Calculated properties

Q: What does DFT-r2SCAN give for the N$_\text{O}$–H$_\text{i}$ complex in HfSiO$_{4}$ (I4$_{1}$/amd, #141) (charge 0, C1 symmetry, atom: the defect's H, with 1 N and 1 Hf as neighbours)?
A: The N–H–Hf bond angle is 65 deg, the d(H···O) in N–H···O (nearest facing acceptor) is 2.12 angstrom, the nitrogen–oxygen distance from the donor to the closest acceptor that its N–H bond points towards is 3.11 angstrom and the N-H···O angle to the nearest acceptor that the N-H bond points toward is 162 deg.